Computed values

Within r2SCAN+rVV10 with HSE06 band edges, the Ta2C(0001)/HgI2(001) interface (remark: this method failed a lab check: a barrier's change between two metals on one substrate) is found to have a φBn of 0.106 eV and a φBp of 1.66 eV.
P63/mmc Cr2AlC(0001) on Pnma SrCaSi(001) was studied in r2SCAN+rVV10 with HSE06 band edges (remark: this method failed a lab check: a barrier's change between two metals on one substrate), where its φBn equals 0.551 eV and its φBp equals 0.291 eV.
Within r2SCAN+rVV10 with HSE06 band edges, the Ag(111)/K2SO4(100) interface (remark: this method failed a lab check: a barrier's change between two metals on one substrate) is found to have a φBn of 4.33 eV and a φBp of 3.25 eV.
the DyH2(111)/hexagonal GaN(0001)A interface was studied in r2SCAN+rVV10 with HSE06 band edges (remark: this method failed a lab check: a barrier's change between two metals on one substrate; 4f levels left out), where its φBn equals 1.12 eV and its φBp equals 2.08 eV.
Within r2SCAN+rVV10 with HSE06 band edges, the YZn(100)/CaO(100) interface, coincidence cell 2 (remark: this method failed a lab check: a barrier's change between two metals on one substrate) is found to have a φBn of 1.91 eV and a φBp of 3.41 eV.
the Ti2GaN(0001)/CdAs2(100) interface was studied in r2SCAN+rVV10 with HSE06 band edges (remark: this method failed a lab check: a barrier's change between two metals on one substrate), where its φBn equals -0.140 eV and its φBp equals 1.05 eV.
Within r2SCAN with HSE06 band edges, ScSi on Ga2AsP(001) (remark: this method failed a lab check: a barrier's change between two contacts on one III–V crystal; this method failed a lab check: a barrier's change between two nitrides or other such compounds on Si or Ge) is found to have a φBn of 0.793 eV and a φBp of 1.01 eV.
P6/mmm SrAg5(0001) on R-3c NaNO3(0001) was studied in r2SCAN+rVV10 with HSE06 band edges (remark: this method failed a lab check: a barrier's change between two metals on one substrate), where its φBn equals 0.531 eV and its φBp equals 4.60 eV.
Within r2SCAN+rVV10 with HSE06 band edges, the Cu(111)/CaZn2P2(0001) interface (remark: this method failed a lab check: a barrier's change between two metals on one substrate) is found to have a φBn of 0.681 eV and a φBp of 0.815 eV.
Within r2SCAN with HSE06 band edges, Al on InAlAs2(110) (remark: this method failed a lab check: a barrier's change between two contacts on one III–V crystal; this method failed a lab check: a barrier's change between two nitrides or other such compounds on Si or Ge) is found to have a φBn of 0.535 eV and a φBp of 0.825 eV.
Within r2SCAN+rVV10 with HSE06 band edges, P4/mmm MnPd(001) on Pm-3m PbTiO3(100) (remark: this method failed a lab check: a barrier's change between two metals on one substrate) is found to have a φBn of 0.209 eV and a φBp of 2.50 eV.
Within r2SCAN+rVV10 with HSE06 band edges, the PdAs2(100)/NaBr(100) interface (remark: this method failed a lab check: a barrier's change between two metals on one substrate) is found to have a φBn of 3.32 eV and a φBp of 2.02 eV.
Ba on ZnTe(110) was studied in r2SCAN with HSE06 band edges (remark: this method failed a lab check: a barrier's change between two contacts on one III–V crystal; this method failed a lab check: a barrier's change between two nitrides or other such compounds on Si or Ge), where its φBn equals 0.741 eV and its φBp equals 1.22 eV.
Within r2SCAN with hybrid band edges, amorphous Al0.6B0.4O0.91N0.39 on GaN (remark: a learned potential made the glass; this method failed a lab check: barrier for electrons) is found to have a conduction band step from the semiconductor to the insulator of 3.08 eV.
the VB(010)/tetragonal ZrO2(100) interface was studied in r2SCAN+rVV10 with HSE06 band edges (remark: this method failed a lab check: a barrier's change between two metals on one substrate), where its φBn equals 1.66 eV and its φBp equals 4.03 eV.
Within r2SCAN+rVV10 with HSE06 band edges, the Mn2Au(001)/NaTlO2(10-14) interface (remark: this method failed a lab check: a barrier's change between two metals on one substrate) is found to have a φBn of -0.578 eV and a φBp of 2.40 eV.
the V3S(110)/BaMgF4(010) interface was studied in r2SCAN+rVV10 with HSE06 band edges (remark: this method failed a lab check: a barrier's change between two metals on one substrate), where its φBn equals 2.05 eV and its φBp equals 7.42 eV.
Within r2SCAN with HSE06 band edges, CaSi on Ge(001) is found to have a φBn of 0.480 eV and a φBp of 0.172 eV.
Within r2SCAN+rVV10 with HSE06 band edges, the Al(110)/AlGa3N4(010) [wurtzite (11-20)] interface (remark: this method failed a lab check: a barrier's change between two metals on one substrate) is found to have a φBn of 1.25 eV and a φBp of 2.49 eV.
Within r2SCAN+rVV10 with HSE06 band edges, the TiN(100)/monolayer MoSe2 junction (remark: this method failed a lab check: a barrier's change between two contacts, against spectra) is found to have a φBn of 0.214 eV and a φBp of 1.59 eV.
the Tl(0001)/monolayer SnSe2 junction was studied in r2SCAN+rVV10 with HSE06 band edges (remark: this method failed a lab check: a barrier's change between two contacts, against spectra), where its φBn equals 0.0480 eV and its φBp equals 1.39 eV.
Within r2SCAN+rVV10 with HSE06 band edges, the Au(100)/SrSe(100) interface (remark: this method failed a lab check: a barrier's change between two metals on one substrate) is found to have a φBn of 1.25 eV and a φBp of 1.69 eV.
Within r2SCAN+rVV10 with HSE06 band edges, the Pt(100)/CdCN2(01-12) interface (remark: this method failed a lab check: a barrier's change between two metals on one substrate) is found to have a φBn of 2.46 eV and a φBp of 1.14 eV.
Within r2SCAN+rVV10 with HSE06 band edges, the Ag(110)/BaSiF6(11-20) interface (remark: this method failed a lab check: a barrier's change between two metals on one substrate) is found to have a φBn of 3.74 eV and a φBp of 6.58 eV.